crystal & space group & theory & DOS(EF) [per eV per atom] \\
\hline
Hf2Mo3Si4 & P21/c & DFT-r2SCAN & 0.58 \\
V-W compound VW7 & P4/mmm, No. 123 & DFT-r2SCAN & 0.36 \\